Calculated properties

[DD-PBE0] interstitial O2 in an amorphous In–Ga–Zn oxide with atomic ratio In:Ga:Zn = 3:2:1, mean over sites next to voids (remark: a learned potential made the glass; not checked against measurements, and a related check on crystals missed): transition level below conduction band (0/-2) = 0.83 eV, transition level below conduction band (0/-1) = 0.96 eV, transition level below conduction band (-1/-2) = 0.70 eV
[HSE06-D3(BJ)//r2SCAN+rVV10] amorphous SiO2 with 4.1 OH/nm², reaction C5H13O2Si* + H2 → C5H14O2Si + H* at a full inhibitor layer of trimethoxy(propyl)silane (bound by Si(nPr)(OMe)3 + H* → SiC5H13O2* + CH4O; 2.8 per nm²), 1.45 nm² surface unit cell (remark: r2SCAN+rVV10 missed its lab check on layers' densities and losses; one patch of a glass that a learned potential made; the slab has a lower form): transition-state energy (relative to the separated reactants) = 2.55 eV, largest barrier from a minimum on the path itself = 2.53 eV, reaction energy (from the separated reactants to the adsorbed products) = 1.53 eV, reaction energy (from the separated reactants to the separated products) = 1.99 eV, desorption energy of the gaseous product = 0.46 eV
[PBEsol on r2SCAN+rVV10 geometries] short-circuited Pt(001)/PbTiO3(001)/Pt(001) capacitor with a tetragonal P4mm film, 13 cation planes thick, ending in PbO, fcc Pt strained to fit the film, abrupt single-domain model (remark: the same calculation in HSE06 missed its lab check): electron barrier (interface that the polarization points away from) = 1.06 eV, electron barrier (interface that the polarization points toward) = 0.74 eV, hole barrier (interface that the polarization points away from) = 0.64 eV, hole barrier (interface that the polarization points toward) = 0.95 eV
[LAK on r2SCAN geometries] InGaZnO4 in the amorphous phase, O atom (bonded to 1 In, 2 Ga and 1 Zn; 3.82 Å from the defect) at interstitial H (charge -1; as H on metal; nearest metals Zn at 1.7 Å, Ga at 1.9 Å, In at 3.0 Å, In at 3.3 Å and Zn at 3.4 Å) (remark: such values missed their lab check; a learned potential made the glass; usually not the lowest form at this charge): quadrupole coupling C_Q of ¹⁷O = -2.23 MHz
[RPBE//rev-vdW-DF2] dissociation of Rh(cyclo[CCHCHCHCH])* into Rh* and cyclo[CCHCHCHCH]* on the Al/Rh-terminated RhAl(110) surface (remark: this method puts whole depositions too far uphill): reaction energy (each species adsorbed separately) = 0.68 eV
[ωB97M-V/C-PCM//B3LYP-D4] the aqueous cleavage of the Si-Si bond of Si(SiH3)2(OH)-SiH3 (a cluster model of silicon) by water (helped by H3PO4), 3 further explicit waters, etchant at 1 mol/L, direct path with no adduct (remark: this method missed its lab check): Gibbs energy of the transition state relative to the separated reactants (Si-O forms, Si-Si breaks and 3 H transfers, 25 °C) = 129.4 kJ/mol, Gibbs energy of the product complex relative to the separated reactants (25 °C) = -66.3 kJ/mol
[BEEF-vdW on rev-vdW-DF2 geometries] bare W(110), ordered monolayer of the carboxylic acid C9H18O2 (R-COOH → RCOO* + ½ H2, R = octyl), 3.54 molecules per nm², 1 per cell (remark: not checked against measurements): work function of the uncoated surface = 5.06 eV
[RPBE//rev-vdW-DF2] reaction Rh(acac)3(g) + 3/2 Al(CH3)3(g) → Rh(s) + 3/2 Al(acac)(CH3)2(g) + 3/2 Hacac(g) + 3/4 C2H4(g), Hacac: acetylacetone (enol), acac: acetylacetonate (remark: this method missed its lab check, putting depositions too far uphill): electronic reaction energy = -3.13 eV, reaction free energy with each gas at 1 bar (200 °C) = -4.09 eV, reaction free energy with each gas at 1 bar (300 °C) = -4.28 eV, reaction free energy with each gas at 1 bar (400 °C) = -4.47 eV
[scalar-relativistic r2SCAN] Zr + La system (two neutral atoms in free space), interaction energy as a fraction of the bare internuclear repulsion, lowest state identified (remark: not checked against measurements): screening function (0.35 Å apart) = 0.0912, screening function (0.4 Å apart) = 0.0716, screening function (0.45 Å apart) = 0.0578, screening function (0.5 Å apart) = 0.0476, screening function (0.6 Å apart) = 0.0326, screening function (0.7 Å apart) = 0.0221
[DFT (r2SCAN)] substitutional Mo on the W site in amorphous WSi2, mean of the per-site values (remark: not checked against measurements; a learned potential made the glass; sites were chosen for an easy hop of the host's atom): binding energy to a neighbouring W vacancy (positive if they attract) = 0.03 eV, barrier to hop into a neighbouring W vacancy = 2.17 eV, activation energy of the vacancy hop relative to W's own (barrier difference less binding) = -0.21 eV
[r2SCAN+rVV10] monoclinic P21/c ZrO2 with 6.25% cation-site Sc doping and 1.56% of O sites vacant for charge compensation, lattice-matched to the polar phase's (111) plane under -1% biaxial strain, own minimum-energy orientation, cation disorder from a single Zr30Sc2O63 SQS (remark: the monoclinic phase is strongly distorted): mean Born effective charge of Sc = 3.94 e, mean Born effective charge of Zr = 5.31 e, mean Born effective charge of O = -2.65 e
[PBE0-D3(BJ)/SMD//B3LYP-D4] NH3-assisted hydrolysis of the Si–Si bond in the silicon cluster model SiH(SiH3)2-SiH3 in aqueous solution, 3 additional explicit water molecules, 1 M etchant, associative mechanism (remark: this method missed its lab check): Gibbs energy barrier at 25 °C (largest rise from the reactants or any minimum reached first) = 100.0 kJ/mol, log10 of the Eyring rate per bond in s⁻¹ (25 °C, 1 mol/L of etchant) = -4.7